Calculated properties

Formula	Case	Method	Remark	Result
gaseous RuCpCl(CO)	name: carbonylchloro(cyclopentadienyl)ruthenium	G0W0@ωB97X-D3(BJ)//ωB97X-D3(BJ)	not checked against measurements	ionization energy of occupied level 13, counted from the highest, degenerate levels grouped 15.7 eV; ionization energy of occupied level 14, counted from the highest, degenerate levels grouped 18.6 eV; ionization energy of occupied level 15, counted from the highest, degenerate levels grouped 18.8 eV; ionization energy of occupied level 16, counted from the highest, degenerate levels grouped 19.1 eV; ionization energy of occupied level 17, counted from the highest, degenerate levels grouped 23.0 eV; ionization energy of occupied level 18, counted from the highest, degenerate levels grouped 23.7 eV
amorphous ternary oxide containing indium and zinc in a mole ratio of 2 to 1	In atom (bonded to 6 O; 2.69 Å from the defect) at interstitial H (charge +1; as a hydroxyl; nearest metals In at 2.6 Å, In at 2.7 Å, In at 2.8 Å, In at 2.9 Å and In at 3.0 Å)	r2SCAN	such values missed their lab check, which had only other elements; a learned potential made the glass	¹¹⁵In quadrupolar coupling constant C_Q 139 MHz; electric field gradient asymmetry parameter 0.89